DFT results

monoclinic W3Mo4 (C2/m) by MACE-MPA-0 (machine-learned potential) -> K0 335 GPa
trigonal BaSrS2O8 (P-3m1), Cl incorporated on the O sublattice (ClO) (1-fold site), 1-in-24 replacement by LDA -> net spin magnetic moment per cell 1 μB, largest single-site spin moment (m_max) 0.247 μB
orthorhombic TaIr (Pmma), Nb incorporated on the Ta sublattice (NbTa) (site 2 of 2), 4.17% Nb-doped by r²SCAN (remark: doubtful: the cells may differ in a second way, such as a distortion that only some of them made, so their differences needn't come from the stated change) -> mean density of states in a window of roughly ±0.4 eV centred on EF 0.609 states/eV per atom
rhombohedral Sr3NiPbO6 (R-3c) by HSE06 -> calculated largest eigenvalue gap in the neighborhood of the Fermi level 2.166 eV, calculated energy of the lowest unoccupied state relative to the highest occupied state 2.166 eV, largest single-site spin moment (m_max) 1.703 μB
Ti2TaB6 (P-31m) by GGA-PBEsol -> mean density of states in a window of roughly ±0.4 eV centred on EF 0.218 states/eV per atom
rhombohedral MgLa2GeO6 (R-3), As incorporated on the O sublattice (AsO), 1-in-18 replacement by r²SCAN -> ΔE_sub 8.0 eV
orthorhombic SrPbHf2O6 (Amm2), In incorporated on the Pb sublattice (InPb), 1-in-4 replacement by HSE06 -> calculated largest eigenvalue gap in the neighborhood of the Fermi level 1.675 eV, calculated energy of the lowest unoccupied state relative to the highest occupied state 1.568 eV, net spin magnetic moment per cell 1 μB, largest single-site spin moment (m_max) 0.217 μB
Li4Cl3Br (Pm-3m), Ag substituting for Li (next to 6 Cl), 1 in 16 by GGA-PBEsol -> ΔE_sub 3.0 eV